Calculations on Cr randomly substituted for W in cubic tungsten (W) (Im-3m) (6.0 defects per 100 lattice sites) with PBEsol yield an RMS atomic displacement from lattice sites of 0.02 angstrom and a largest principal strain against the equal-volume perfect lattice in any cell, good to 2 points of 0.1 %.
With ωB97M-V/SMD//B3LYP-D4, we obtain for the first intermediate in the aqueous cleavage of the Si-Si bond of Si(OH)2-Si on an edge of a ten-atom cage cut from silicon and capped with H, as on a (100) face (a cluster model of silicon) by F⁻ with NH4⁺ (3 further explicit waters, etchant at 1 mol/L, its parts already together, associative path; at this point: adduct) a Si-Si Wiberg bond order (bond to the leaving group) of 0.76, a central Si atomic charge (IAO) of 1.26 e, a q_IAO(leaving Si) of -0.12 e and a Wiberg bond index of the newly formed Si–F bond of 0.40.
With RPBE//r2SCAN+rVV10, we obtain for the etch step (*CH2)SiF(CH3)2 + HF(g) + NH3(g) → *CH3 + NH3(g) + SiF2(CH3)2(g) (HF breaking the last Si-C back bond, with NH3 as the proton's relay) on hydroxylated (101) face of α-cristobalite (SiO2) bearing 4.9 Q³ silanols per nm² (computational cell spanning 1.63 nm² in the surface plane) (remark: not checked against measurements) an energy of reaction for infinitely separated reactants and products of -1.56 eV, an adsorbed product complex energy with respect to the isolated reactants of -1.80 eV and a total desorption energy of the two gaseous products of 0.24 eV.
With LAK on r2SCAN geometries, we obtain for an O atom (bonded to 1 In, 1 Ga and 2 Zn at 1.90 to 2.18 Å) in amorphous In-Ga-Zn-O (In:Ga:Zn = 2:1:3) (quenched, defect-free, sample ID 5) (remark: such values missed their lab check; a learned potential made the glass; the sign means little, as η is near 1) a C_Q (e²qQ/h) of ¹⁷O of 1.56 MHz.
Calculations on P-4m2 GaAlAs2 doped with 1.4×10²¹ cm⁻³ Si (6.25% of the As sites) (ordered alloy phase, periodic dopants in the neutral charge state, undoped r2SCAN lattice vectors, spin-orbit effects omitted) with LAK on r2SCAN geometries (remark: the same calculation in HSE06 missed its lab check) yield a hole optical effective mass along c from the rigid bands of the pristine host at equal carrier density of 0.527 m0 and a conductivity effective mass perpendicular to c for the undoped host with rigid bands at the same hole concentration of 0.525 m0.
Calculations on the reaction O-SiHCl2* + H2O → O-SiHCl(OH)* + HCl (co-reactant's ligand exchange; following O-H* + SiHCl3 → O-SiHCl2* + HCl; the grafted Si is bonded to one O of the surface) on hydroxylated α-Al2O3(0001) surface bearing 15.3 bridging OH per nm² (calculated in a cell of 1.37 square nanometers) with RPBE//r2SCAN+rVV10 (remark: r2SCAN+rVV10 missed its lab check on barriers) yield an E(TS) − E(adsorbed reactants) of 0.61 eV, an energy of the transition state with respect to the infinitely separated reactants of 0.38 eV, a reverse activation barrier from an intermediate of 0.43 eV and an effective barrier with desorption included (largest climb from any state to a later one along the reaction path) of 0.61 eV.
Calculations on Ge/Ce co-doped tetragonal ZrO2 (P42/nmc) with 6.25% Ge and 6.25% Ce on the cation sites (fully relaxed Zr28Ge2Ce2O64 supercell, one special quasi-random structure) with r2SCAN+rVV10 (remark: not checked against measurements) yield a smallest of the three pseudocubic lattice parameters of 5.103 angstrom, an intermediate pseudo-cubic cell parameter of 5.135 angstrom and a longest edge of the pseudocubic cell of 5.136 angstrom.
With PBEsol ΔSCF on HSE06 geometries, we obtain for a Si atom (bonded to 3 O at 1.62 to 1.66 Å and 1 Si at 2.44 Å; 1.4 Å from the defect's centre; 5.7 Å into the amorphous SiO2 from the interface) at an O vacancy (charge 0; 5.5 Å into the amorphous SiO2 from the interface) in a stack of SiO2 on (1-100) GaN (remark: atoms' shifts narrowly missed their lab check; one small model of the interface; the frozen core made Si's shifts 12% too large in test molecules) a Si 2p BE shift (reference: mean peak position inside the amorphous SiO2, defect absent) of -0.38 eV, a Si 2p initial-state shift with respect to the average binding energy in the interior of the amorphous SiO2 without the defect of 0.05 eV and a final-state contribution to the Si 2p core-level shift relative to the mean line inside defect-free amorphous SiO2 of -0.43 eV.
Calculations on CH2CH(O)CCH* dissociation to CHCCH(CH)O* + H* at the (100) surface of rhodium with harmonic transition-state theory on rev-vdW-DF2 (remark: this method missed its lab check on barriers) yield a log10 k_fwd (s⁻¹) at 200 °C of 9.3, a log10 k_fwd (s⁻¹) at 300 °C of 9.9, a log10 k_fwd (s⁻¹) at 400 °C of 10.4 and a log10 of the site-normalized backward rate constant in s⁻¹ at unit coverages, 300 °C of 8.5.
With r2SCAN, we obtain for an In atom (bonded to 5 O; 2.57 Å from the defect) at an O vacancy (charge +2; the missing O was bonded to 3 In; nearest metals In at 2.5 Å, In at 2.6 Å, In at 2.9 Å, Ga at 3.1 Å and In at 3.2 Å) in amorphous In-Ga oxide (In:Ga = 3:1) (remark: not checked against measurements; a learned potential made the glass; includes a lasting rearrangement of the glass; without the cell's charged background, about 0.2 eV higher per unit of positive charge; with the core hole its sign may differ) an In 1s XPS binding energy shift (initial-state approximation) referenced to the mean of all In sites in the defect-free film of 0.33 eV and an initial-state In 1s core-level binding energy shift relative to the same atom in the defect-free structure of 0.05 eV.
With rev-vdW-DF2, we obtain for Al(C2H5)2(dmap) adsorbed on Al-terminated Ni2Al3(10-11) (dmap: 1-dimethylamino-2-propoxide) (remark: this method missed its lab check) an adsorption energy, with more negative values meaning stronger binding of -1.96 eV and an E_form (ref. Al(s), CH4(g), H2O(g), NH3(g), H2(g)) of 3.84 eV.
With LAK on r2SCAN geometries, we obtain for an O atom (bonded to 2 In, 1 Ga and 1 Zn at 2.06 to 2.17 Å) in amorphous In-Ga-Zn-O (In:Ga:Zn = 2:1:2) (quenched, defect-free, sample ID 7) (remark: such values missed their lab check; a learned potential made the glass) a C_Q (e²qQ/h) of ¹⁷O of -2.88 MHz.
With PBEsol, we obtain for the CsCl-type NiAl Σ3 (111)[1-10] symmetric tilt boundary with Ta replacing Ni (solute coverage of 1.76 nm⁻²) (remark: not checked against measurements) a segregation energy relative to the equivalent site in bulk NiAl (negative if bound), most stable site of -0.66 eV.
With RPBE at r2SCAN's lattice, we obtain for chlorine incorporated on the carbon sublattice next to phosphorus incorporated on the carbon sublattice (Cl_C–P_C) in 4H-silicon carbide (4H polytype, charge 0, Cs symmetry, local vibrational mode: the 3rd highest of 3, in a phonon gap) (remark: its lab check passed, but had no case like this) a harmonic frequency of 641 cm⁻¹.
Calculations on an In atom (bonded to 6 O; 3.81 Å from the defect) at interstitial H (charge -1; as a hydroxyl; nearest metals Ga at 2.5 Å, In at 2.6 Å, In at 2.7 Å, Ga at 2.8 Å and In at 3.5 Å) in amorphous In-Ga oxide (In:Ga = 2:1) with r2SCAN (remark: such values missed their lab check, which had only other elements; a learned potential made the glass; it may ionize in a larger cell; metals trap two of the electrons, and in HSE06 such forms are almost never as stable as charge +1) yield a ¹¹⁵In NMR quadrupolar coupling parameter C_Q of -198 MHz and a quadrupole asymmetry parameter η of 0.76.
Calculations on an O atom (bonded to S, and to Si of the surface; one of 2 alike) of intact adsorbed SO2 on pristine (010) facet of Pnma NiSi (smallest lattice constant b) (at a coverage of 0.89/nm²) with RPBE ΔSCF on r2SCAN+rVV10 geometries (remark: not checked against measurements; the thin slab distorts; the surface is metastable, as it has a lower form) yield a ΔBE(O 1s) vs. O bonded to S in SO2(g) (adsorbate-free surface work function Φ added) of -3.65 eV.
With B2GP-PLYP-D3(BJ)//ωB97X-D3(BJ), we obtain for the gas-phase ion-pair formation e⁻ + Ru(vtms)(CO)4 → Ru(CO)4⁻ + SiMe3(vinyl)⁺ + e⁻ (vtms: vinyltrimethylsilane) (remark: not checked against measurements) a thermochemical threshold at 0 K of 8.57 eV.
With r2SCAN on HSE06 geometries, we obtain for W on Al's site in wurtzite AlN (P63mc) (charge +1, spin 1, about C3v symmetry, nucleus: N with 4 Al at 1.86 to 1.90 Å, 4.23 Å from the atom with the most spin, mean of 6 alike) a ¹⁴N quadrupole coupling constant e²qQ/h of -0.10 MHz and a net spin within the atom's Voronoi cell of 0.002 electrons.
With DD-r2SCAN, we obtain for nitrogen incorporated on the oxygen sublattice next to titanium incorporated on the indium sublattice (N_O–Ti_In) in c-indium oxide (global-minimum configuration found for each charge state) (remark: not checked against measurements) a relaxation volume in charge state +2 with the Fermi level at the valence band maximum of -2.7 Å3, a relaxation volume (charge state +2, electron reservoir at the CBM) of 8.7 Å3, a (dE_f/dε_∥)_min over orientations, (001) biaxial strain, tension positive, q = +2, EF = E_VBM of -13 meV/%, an upper bound over defect orientations of the formation energy change per unit tensile biaxial strain in the (001) plane, charge +2, Fermi level at VBM of 83 meV/%, a rate of change of the formation energy with uniaxial-stress tensile strain along [110], q = +2, Fermi energy at the valence band edge, lowest value over orientations of -20 meV/% and a maximum strain derivative of the defect formation energy over orientations, uniaxial tension along [110], charge state +2, Fermi level at the VBM of 51 meV/%.
Calculations on the Al_Si–H complex near the Si(001)/SiO2 interface (Si side of interface 1, d = 3.6 Å) with HSE06 (remark: one site in one model; not checked against measurements) yield a binding energy Eb referenced to an isolated H atom, positive for a bound state, with the defect charge unchanged at 0 of 2.51 eV, a H binding energy with respect to the isolated atom, Fermi energy at the valence-band edge of Si (positive if binding is favourable) of 2.51 eV, an energy required to remove H as a free atom with EF at the center of the Si bandgap of 2.07 eV and a hydrogen binding energy referenced to the free atom for a Fermi level at the silicon conduction band edge (positive when bound) of 1.50 eV.
Calculations on wurtzite-type AlN containing Zr at 6.25% of cation sites and charge-balancing cation vacancies at 2.08% of cation sites ((0001) epitaxial film, biaxial strain of -2%, alloy modelled by one Al44Zr3N48 SQS, spatially uniform P reversal passing through hexagonal BN-like layers) with LDA (remark: the same calculation in r2SCAN+rVV10 missed its lab check; real films switch at far lower fields) yield an intrinsic coercive field from the maximum slope of the switching path, forward of 36.8 MV/cm and a backward intrinsic coercive field (maximum-slope estimate from the switching path) of 36.8 MV/cm.
Calculations on lead incorporated on the gallium sublattice (Pb_Ga) in wurtzite gallium nitride (charge 0, spin 1/2, about C3v symmetry, nucleus: Ga with 4 N at 1.92 to 1.96 Å, 3.96 Å from the atom with the most spin, mean of 6 alike) with PBEsol on HSE06 geometries (remark: the isotropic part lacks core polarization) yield an A_iso(⁶⁹Ga) of -10.7 MHz and a ⁶⁹Ga anisotropic hyperfine parameter b (A∥ = a + 2b) of 0.43 MHz.
With r2SCAN+rVV10, we obtain for the reaction GaCH3* → Ga* + CH3* (decomposition of an adsorbed fragment; the group's CH3 moves to a surface Ge atom that is two bonds from its site) bridging the two atoms of one dimer (Si and Si) on otherwise clean Si0.5Ge0.5(001)-2×1, strained to the lattice of Si (−2.0%) (2.36 nm² cell) (remark: one random arrangement of the alloy; the surface rearranged as it relaxed) a ZPE correction to the activation barrier, measured from the start of the path of -0.04 eV.
With r2SCAN, we obtain for a Ga atom (bonded to 5 O; 3.39 Å from the defect) at interstitial H (charge +1; as a hydroxyl; nearest metals Ga at 2.3 Å, In at 2.8 Å, Ga at 3.0 Å, Zn at 3.1 Å and Ga at 3.2 Å) in amorphous In-Ga-Zn-O (In:Ga:Zn = 1:4:1) (remark: not checked against measurements; a learned potential made the glass; includes a lasting rearrangement of the glass; without the cell's charged background, about 0.2 eV higher per unit of positive charge; with the core hole its sign may differ) a Ga 1s XPS binding energy shift (initial-state approximation) referenced to the mean of all Ga sites in the defect-free film of -0.07 eV and an initial-state Ga 1s core-level binding energy shift relative to the same atom in the defect-free structure of 0.01 eV.